Computed values

| formula | space group | case | method | remark | result |
|---|---|---|---|---|---|
| clean NiSi(010) surface (indexed in Pnma with b as the shortest axis) | - | surface Ni atom (bonded to H and 4 Si, and to Ge of the adsorbate; 0.1 Å above the adsorbate-free surface's top heavy atom) beside reacted GeH4 (split into GeH3 (on Ni and Si) and H (on Si)), 0.89 nm⁻² coverage | RPBE ΔSCF on r2SCAN+rVV10 geometries | its lab check passed, but had no case like this; the thin slab distorts; the surface is metastable, as it has a lower form; its calibration, in a metal, may not carry over; other products may be lower | Ni 2p3/2 XPS peak position on a Fermi-referenced binding-energy scale calibrated with one measured line 853.16 eV |
| cyclo[CH₂CH₂CH₂CH₂CH₂CH]* on Co(0001) | - | - | rev-vdW-DF2 | this method missed its lab check | ΔE_form (ref. CH₄(g) and H₂(g)) 4.03 eV |
| L12 ScIr₃ | Pm3̄m | - | GGA-PBEsol | not checked against measurements | ρ₀ × λ, isotropic constant electron mean free path 6.01 ×10⁻¹⁶ Ω m² |
| non-crystalline SiO₂ with 4.1 surface OH groups per square nanometer | - | reaction [C4H7O2]* + Ru(tmm)(CO)3 → [C4H7O2]Ru(tmm)(CO)2* + CO (Ru(tmm)(CO)3 = tricarbonyl(trimethylenemethane)ruthenium) at a full inhibitor layer of butanoic acid (bound by nPrCOOH + OH* → C4H7O2* + H2O; 3.4 per nm²), less one molecule per cell,, 1.45 nm² supercell, gas pressure 10 Pa | transition-state theory on optB88-vdW//r2SCAN+rVV10 | not checked against measurements; an unconfirmed saddle; one patch of a glass that a learned potential made; the slab has a lower form; with estimated vibrations | log10[k(250 °C)/s⁻¹] for the adsorbed precursor state reacting -3.5 |